Simulation summary

SnSiCo6Ge4 (#191); PBEsol (remark: doubtful: the cell and its end members may not have kept one structure); energy relative to the composition-weighted average of SnCo3Ge2 and SiCo3Ge2 in their P6/mmm forms: 21.02 meV atom⁻¹